Within PBEsol, the band of the bend of OH bonded to Hf and Si (one mode per cell) at the reacting site after the step O-HfCl3* + H2Se → O-HfCl2(SeH)* + HCl (earlier: HfCl4 binds at O-H and loses Cl as HCl) on (101) surface of α-cristobalite SiO2 with 4.9 Q³ silanols/nm² (lateral cell size 1.6 nm²) (remark: not checked against measurements; the product may have lower forms) is found to have an IR intensity per cell from the dynamic dipole normal to the surface of 79 km/mol.